Calculated properties

Calculations on Ga2AlB2P5 (R3m) (ordered, space group R3m, 36% unlike pairs) with r2SCAN yield a formation energy from the elements of -0.3 eV atom⁻¹.
With PBEsol, we obtain for V3Co2Ga3 (P-62m) a formation energy from the elements of -0.3 eV atom⁻¹.